First-principles data

Task: estimate the rev-vdW-DF2 result for the reaction RuO(PhEt)* → Ru(PhEt)* + O* on Ru(0001) (PhEt: ethylbenzene) (remark: this method puts whole depositions too far uphill).
Answer: reaction energy with each species adsorbed separately -0.56 eV